Calculated properties

[r²SCAN with HSE06 band edges] CdCN2 (space group R-3m), Cd on N's site (remark: further charges may be stable): (3+/+) thermodynamic transition level above the valence band edge = 0.87 eV, (3+/+) thermodynamic transition level below the conduction band edge = 2.76 eV, (+/0) thermodynamic transition level above the valence band edge = 2.00 eV, (+/0) thermodynamic transition level below the conduction band edge = 1.63 eV, (0/-) thermodynamic transition level above the valence band edge = 2.15 eV, (0/-) thermodynamic transition level below the conduction band edge = 1.48 eV
[HSE06] Ba2LaBiO6 (space group C2/m), Ba vacancy: (4+/2+) thermodynamic transition level above the valence band edge = 0.46 eV, (4+/2+) thermodynamic transition level below the conduction band edge = 3.04 eV, (2+/+) thermodynamic transition level above the valence band edge = 0.85 eV, (2+/+) thermodynamic transition level below the conduction band edge = 2.65 eV